Computed values

| compound | space group | system | experimental value | functional | remark | result |
|---|---|---|---|---|---|---|
| Ge$_{15}$Si | Pm | neutral germanium vacancy ($\mathrm{V_{Ge}}$) (site 14 of 15), simulation box of 32 atoms | - | PBEsol | - | calculated HOMO-LUMO gap 0.000 eV |
| PbFCl-type SrFBr | - | - | a = 4.218, c = 7.337 Å (PbFCl type) | r2SCAN | - | unit cell dimension a 4.226 Å; lattice constant c 7.381 Å |
| indium monoantimonide-I | - | neutral antimony vacancy ($\mathrm{V_{Sb}}$), simulation box of 32 atoms | - | r2SCAN | - | mean outward relaxation of the nearest neighbours around the defect -0.350 Å; maximum host-atom displacement 0.350 Å |
| AlCu | - | (001)-oriented slab, approximately 13 Å thick, indexed in the ordered unit cell, with Au on the outermost Cu sites | - | PBE | - | workfunction 4.6 eV |
| Ni3S4 | I41/amd | Cu substituting for Ni (4-fold site), 1 in 12 | - | optB88-vdW | - | density of electronic states g(E) within roughly 0.4 eV on either side of the Fermi level 0.626 states/eV per atom |
| Mg$_4$ZnO$_5$ | C2/m | - | - | PBEsol | - | G$_H$ 110.7 GPa; Young's modulus E in the Hill approximation 270.7 GPa; hole effective mass m$_h$* harmonically averaged over directions 1.211 m_0 |
| Hf6ZrN7 | C2/m | - | - | LAK | doubtful: it includes the strain energy of another functional's geometry | ΔH$_f$ -1.8 eV per atom |
| white tin (elemental tin) | - | (101)-oriented surface, thickness t = 5.7 Å | Sn (A5, I41/amd): work function 4.31 eV (photoelectric) | LDA | - | workfunction 4.2 eV |